First-principles data

Task: estimate the PBE0-D3(BJ) result for the gas-phase reaction Ru(PhEt)(chd) → Ru(PhEt) + chd (PhEt: ethylbenzene, chd: 1,3-cyclohexadiene) (remark: not checked against measurements).
Answer: bond dissociation enthalpy at 298 K 347.4 kJ mol⁻¹ and ΔS(298 K, 1 bar) for the reaction 211 J/(mol K)

Q: What does LAK give for the Sr-Co-Al compound SrCo$_{2}$Al$_{9}$ (space group P6/mmm) (r²SCAN geometry)?
A: The ρλ along the a axis at constant λ is 43.9 ×10⁻¹⁶ Ω m², the ρ₀λ product along c (constant mean free path approximation) is 23.6 ×10⁻¹⁶ Ω m² and the resistivity-mean free path product ρλ in the constant-λ approximation (from the orientationally averaged conductivity) is 34.1 ×10⁻¹⁶ Ω m².

Task: estimate the r²SCAN-D4//ωB97X-D3(BJ) result for dissociative electron capture by gaseous VI$_{3}$ to give VI$_{2}$⁻ and atomic iodine (remark: not checked against measurements).
Answer: thermodynamic threshold energy at 0 K 0.35 eV

Task: estimate the r2SCAN result for an O atom (bonded to 1 Ga and 3 Zn; 3.99 Å from the defect) at an O vacancy holding one H (charge +1; as H on metal; the missing O was bonded to 2 Ga and 2 Zn; nearest metals Ga at 1.8 Å, Zn at 2.1 Å, Ga at 2.4 Å, Zn at 2.6 Å and Ga at 3.4 Å) in non-crystalline Ga-Zn oxide of metal composition Ga:Zn = 2:1 (remark: not checked against measurements; a learned potential made the glass; without the cell's charged background, about 0.2 eV higher per unit of positive charge; with the core hole its sign may differ).
Answer: ΔE$_{B}$(O 1s, initial state) with respect to the pristine-film O average -0.35 eV and initial-state O 1s core-level shift (CLS) from the same atom's binding energy in the pristine structure -0.07 eV

Q: What does RPBE//rev-vdW-DF2 give for the (111) face of RuSi (ruthenium silicide) (space group Pm$\bar{3}$m) (outer planes as cut: Ru/Si/Ru/Si at depths of 0.0/0.8/1.7/2.5 Å) (remark: not checked against measurements)?
A: The E$_{surf}$ (at mid-range chemical potentials) is 1.9 J m-2.

Q: What does rev-vdW-DF2 give for the dissociation of adsorbed SiCl$_{4}$ into adsorbed SiCl$_{3}$ and Cl on the Co/Si-terminated CoSi$_{2}$(110) surface (remark: not checked against measurements)?
A: The ΔE$_{rxn}$ (species adsorbed separately) is -0.99 eV.

Q: What does LDA give for perovskite-type CaTiO$_{3}$ in which zirconium replaces 4 of the titanium atoms in 8 formula units (one quasirandom arrangement, vanishing stress tensor, sp. gr. P1, pseudocubic directions labeled so that a ≤ b ≤ c) (remark: the same calculation in PBEsol on the r2SCAN+rVV10 structure missed its lab check)?
A: The high-frequency dielectric constant along a is 5.20, the high-frequency dielectric constant along b is 5.26 and the high-frequency dielectric constant along c is 5.25.

Task: estimate the transition-state theory on r²SCAN+rVV10 result for the reaction [C5HF6O2]* + Ru(tmm)(CO)3 → [C5HF6O2]Ru(tmm)(CO)2* + CO (Ru(tmm)(CO)3 = tricarbonyl(trimethylenemethane)ruthenium) at a full inhibitor layer of hexafluoroacetylacetone (enol) (bound by Hhfac → C5HO2F6* + ½ H2; 2.7 per nm²) on bare Cu(111) slab (A = 1.48 nm², P = 10 Pa) (remark: not checked against measurements; an unconfirmed saddle; the separated products may be too high; with estimated vibrations).
Answer: base-10 logarithm of the per-site net rate in s⁻¹ at 150 °C, assuming no competing reactions -24.4, base-10 logarithm of the per-site net rate in s⁻¹ at 250 °C, assuming no competing reactions -19.9 and base-10 logarithm of the per-site net rate in s⁻¹ at 350 °C, assuming no competing reactions -16.8

Q: What does ωB97M-V//r²SCAN+rVV10 give for the reaction NH3(g) + CH3* → NH2* + CH4(g) (exchange with a surface group; the molecule's H atom bonds to the surface group's C atom, and the rest of the molecule stays on the surface) at a surface Al atom next to N on GaN (10$\bar{1}$0) surface, otherwise clean (with an H-terminated N neighbour, 1.32 nm² supercell) (remark: not checked against measurements)?
A: The reactant adsorption energy (negative if bound) is -1.70 eV, the E$_{rxn}$ (separated products vs. separated reactants) is -0.84 eV, the reaction energy from separated reactants to adsorbed products, before desorption is -1.13 eV and the energy cost of desorbing the gaseous product from the surface is 0.29 eV.

Task: estimate the CCSD(T)//ωB97X-D3(BJ) result for the appearance of F⁺ from gaseous AlHF$_{2}$ under electron impact (co-products: AlHF + 2 e⁻) (remark: not checked against measurements).
Answer: thermodynamic threshold energy at 0 K 24.15 eV

Q: What does detailed balance with unit sticking on RPBE//rev-vdW-DF2 give for SiCl2 adsorbed on Si-terminated C49-TiSi2(021) (axes a < c < b) (remark: the same calculation in rev-vdW-DF2 missed its lab check on binding energies)?
A: The desorption rate constant at 200 °C, log10(k/s⁻¹) is 2.0, the desorption rate constant at 300 °C, log10(k/s⁻¹) is 4.5 and the desorption rate constant at 400 °C, log10(k/s⁻¹) is 6.3.

Q: What does r²SCAN+rVV10 give for the reaction O-H* + SiHCl3 → O-SiHCl2* + HCl (first ligand exchange) on amorphous InGaZnO4 with 6.9 OH per nm² (1.16 nm² cell) (remark: one patch of a glass that a learned potential made)?
A: The highest occupied level of the slab relative to the vacuum level before the reaction is -5.86 eV, the E$_{LUMO}$ − E$_{vac}$ of the slab before reaction is -3.99 eV and the Δμ$_{z}$ per cell at the TS relative to the surface before reaction (z along the outward normal) is -0.40 e Å.

Q: What does r²SCAN on HSE06 geometries give for indium-site iron (FeIn) in bixbyite In$_{2}$O$_{3}$ (space group Ia$\bar{3}$) (charge +1, spin 2, on the In site with 6 O at a mean 2.19 Å, about C2 symmetry, nucleus: In with 6 O at 2.17 to 2.21 Å, 3.36 Å from the atom with the most spin, mean of 2 alike)?
A: The NQCC of ¹¹⁵In is 156 MHz and the integrated spin magnetization in the atom's Voronoi volume is 0.003 electrons.

Q: What does ωB97M-V/SMD//B3LYP-D4 give for the aqueous cleavage of the Si-O bond of Si(CH2Cl)(OH)2-OSiH3 (a cluster model of a low-k film or a silane's monolayer) by HF with H3O⁺ (associative reaction path, 1 M etchant as a preformed complex, 3 added explicit waters) (remark: this method missed its lab check; in ωB97M-V/SMD it lies below a neighboring minimum, so is no barrier from that side)?
A: The Gibbs free energy change from the isolated reactants to the second transition state (hydrogen transfer) at 25 °C is 41.3 kJ mol⁻¹.

Task: estimate the DD-PBE0 result for N_O in amorphous In-Ga-Zn-O (In:Ga:Zn = 2:2:1) (O site with initial bond lengths O–In = 2.12, 2.19, 2.25 Å and O–Zn = 2.13 Å) (remark: a learned potential made the glass; not checked against measurements, and a related check on crystals missed; a single hole may be bound too weakly; one site in one model).
Answer: correlation energy U including structural relaxation -0.58 eV

Q: What does ωB97M-V//ωB97X-D3(BJ) give for the gas-phase ion-pair formation e⁻ + Ir(Me-amd)(CO) → Ir(Me-amd)⁻ (rearranged) + CO⁺ + e⁻ (Me-amd: N,N'-dimethylacetamidinato) (remark: not checked against measurements; includes a large, rough spin-orbit shift)?
A: The thermodynamic threshold energy at 0 K is 16.38 eV.